Calculated properties

Calculations on a sheet of Mo2Se3Te (Pm) (2 layers) with r2SCAN+D3(BJ) yield a cleavage energy E$_{cl}$ of 0.4 J/m2. With rev-vdW-DF2, we obtain for a two-dimensional crystal of orthorhombic InGaS$_{3}$ (No. 36) (1-layer-thick film) a cleavage energy E$_{cl}$ of 0.3 J/m2. With PET-MAD-S 1.6+D3(BJ) (machine-learned potential), we obtain for a sheet of MgBrAt (C2/m) (1 layer) a cleavage energy E$_{cl}$ of 0.2 J/m2. With r2SCAN+D3(BJ), we obtain for a sheet of Sr2SnI6 (C2/m) (1 layer) a cleavage energy E$_{cl}$ of 0.2 J/m2. Calculations on a two-dimensional crystal of trigonal aluminium selenide (Al$_{2}$Se$_{3}$) (No. 156) (2 monolayers) with r2SCAN+D3(BJ) yield a cleavage energy E$_{cl}$ of 0.5 J/m2. With r2SCAN+rVV10, we obtain for a sheet of TiCl2 (R3m) (2 layers) a cleavage energy E$_{cl}$ of 0.3 J/m2. With rVV10, we obtain for a two-dimensional crystal of rhombohedral MgS$_{2}$C$_{2}$O$_{6}$F$_{6}$ (No. 148) (1-layer-thick film) a cleavage energy E$_{cl}$ of 0.2 J/m2. With optB88-vdW, we obtain for a sheet of GeSSe (Pmm2) (3 layers) a cleavage energy E$_{cl}$ of 0.4 J/m2. Calculations on a two-dimensional crystal of monoclinic Mn$_{2}$CoO$_{6}$ (No. 12) (2 monolayers) with rVV10 (remark: not the ground state) yield a cleavage energy E$_{cl}$ of 0.5 J/m2. Calculations on a two-dimensional crystal of monoclinic TaPtS$_{2}$Se$_{2}$ (No. 8) (3 monolayers) with rVV10 yield a cleavage energy E$_{cl}$ of 0.5 J/m2. With rVV10, we obtain for a two-dimensional crystal of orthorhombic NbMoSe$_{3}$Te (No. 31) (2 monolayers) a cleavage energy E$_{cl}$ of 0.5 J/m2. Calculations on a sheet of WSTe (Pmma) (1 layer) with HSE06+D3 yield a cleavage energy E$_{cl}$ of 0.4 J/m2. Calculations on a sheet of CdI2-type CaI2 (P-3m1) (4 layers) with MACE-MPA-0+D3(BJ) (machine-learned potential) yield a cleavage energy E$_{cl}$ of 0.2 J/m2. With rVV10, we obtain for a two-dimensional crystal of hexagonal germanium diiodide (GeI$_{2}$) (No. 186) (2 monolayers) a cleavage energy E$_{cl}$ of 0.3 J/m2. Calculations on a sheet of SnS2 (R-3m) (3 layers) with HSE06+D3 yield a cleavage energy E$_{cl}$ of 0.2 J/m2. Calculations on a sheet of SnAu2F8 (P-1) (1 layer) with SevenNet-l3i5+D3(BJ) (machine-learned potential) yield a cleavage energy E$_{cl}$ of 0.3 J/m2. Calculations on a sheet of Zr2TiS3Se3 (Cm) (1 layer) with HSE06+D3 yield a cleavage energy E$_{cl}$ of 0.2 J/m2. With rVV10, we obtain for a two-dimensional crystal of monoclinic ordered Hf$_{0.5}$Zr$_{0.5}$S$_{0.5}$Se$_{1.5}$ (No. 8) (1-layer-thick film) a cleavage energy E$_{cl}$ of 0.4 J/m2. With DFT-LDA, we obtain for a two-dimensional crystal of monoclinic ZrSnS$_{4}$ (No. 11) (1-layer-thick film) a cleavage energy E$_{cl}$ of 0.2 J/m2. With optB88-vdW, we obtain for a two-dimensional crystal of alpha-ruthenium(III) iodide (No. 148) (5 monolayers) a cleavage energy E$_{cl}$ of 0.3 J/m2. Calculations on a two-dimensional crystal of monoclinic ordered Mg$_{0.5}$Zn$_{0.5}$Sn$_{2}$O$_{3}$ (No. 8) (2 monolayers) with r2SCAN+D3(BJ) yield a cleavage energy E$_{cl}$ of 0.4 J/m2. With rVV10, we obtain for a sheet of ZnMoO4 (C2/c) (2 layers) a cleavage energy E$_{cl}$ of 0.4 J/m2. With rVV10, we obtain for a two-dimensional crystal of rhombohedral Cu$_{2}$SnCl$_{6}$ (No. 146) (2 monolayers) a cleavage energy E$_{cl}$ of 0.3 J/m2. Calculations on a two-dimensional crystal of monoclinic ZrSe$_{2}$I$_{2}$ (No. 12) (1-layer-thick film) with rVV10 yield a cleavage energy E$_{cl}$ of 0.3 J/m2. With HSE06+D3, we obtain for a two-dimensional crystal of monoclinic InSbS$_{2}$Se (No. 11) (2 monolayers) a cleavage energy E$_{cl}$ of 0.4 J/m2. Calculations on a two-dimensional crystal of tetragonal Sr$_{2}$ZnO$_{2}$I$_{2}$ (No. 139) (2 monolayers) with r2SCAN+D3(BJ) yield a cleavage energy E$_{cl}$ of 0.3 J/m2. With MACE-MPA-0+D3(BJ) (machine-learned potential), we obtain for a sheet of ThOI2 (R3m) (2 layers) a cleavage energy E$_{cl}$ of 0.3 J/m2. Calculations on a two-dimensional crystal of rhombohedral YInSe$_{3}$ (No. 160) (1-layer-thick film) with r2SCAN+D3(BJ) yield a cleavage energy E$_{cl}$ of 0.4 J/m2. With rVV10, we obtain for a sheet of SbSeCl (C2/m) (4 layers) a cleavage energy E$_{cl}$ of 0.4 J/m2. Calculations on a two-dimensional crystal of monoclinic YClBr$_{2}$ (No. 12) (5 monolayers) with PET-OMat-S+D3(BJ) (machine-learned potential) yield a cleavage energy E$_{cl}$ of 0.2 J/m2. Calculations on a sheet of WTe2 (P-6m2) (2 layers) with rVV10 yield a cleavage energy E$_{cl}$ of 0.5 J/m2. With HSE06+D3, we obtain for a two-dimensional crystal of monoclinic TeSe$_{2}$ (No. 12) (3 monolayers) a cleavage energy E$_{cl}$ of 0.2 J/m2.